In5Al3P4Sb4 (R3m, #160) (biaxially strained by +1.6% in the (0001) plane) was studied in r2SCAN, where its strain energy per atom equals 5.320 meV/atom and its mean in-plane stress σ∥ (positive = tensile) equals 1.849 GPa.
Al3B2Sb5 (I-4m2, #119) (biaxially strained by -3% in the (001) plane) was studied in r2SCAN, where its strain energy per atom equals 17.52 meV/atom and its mean in-plane stress σ∥ (positive = tensile) equals -3.955 GPa.
Cr3Pb3STe5 (Cm, #8) was studied in PBEsol, where its density of states within about 0.4 eV of the Fermi energy equals 0.432 states/eV per atom, its spin polarization near the Fermi level equals 63.47 % and its maximum spin magnetic moment on a single atom equals 3.658 Bohr magnetons.
SrCoNiP2 (F222) (F222 order) was studied in MACE-MPA-0 (machine-learned potential), where its volume equals 17.0 Å³ per atom.
W6Cu7 (R-3m, #166) ([1-100] axis strained uniaxially by +3%) was studied in PBEsol, where its volume equals 13.2 Å³ per atom.
Ga5Al2As5Sb2 (R3m, #160) was studied in PET-OMAD-S+D3(BJ) (machine-learned potential), where its volume equals 23.6 Å³ per atom.
Within HSE06, RbInBiH (P3m1) (on the lattice of CsInBiH) is found to have a calculated minimum direct band gap of 0.341 eV.
alpha-quartz SiO2 (P3221) (+4.5% shear strain between [0001] and [11-20]) was studied in PBEsol (remark: doubtful), where its hole effective mass (harmonic mean over directions) equals 3.309 mₑ.